Q: What does TASK give for As_Si at a Si dangling-bond site backed by three C atoms near the SiO2/4H-SiC{0001} interface (interface 1 (SiO2 on the silicon face, (0001), of 4H-SiC), 0.8 Å into the 4H-SiC) (remark: one site in one model; one charge is only metastable; the same calculation in HSE06 missed its lab check)?
A: The transition level above valence band of 4H-SiC (+2/+1) is -0.60 eV.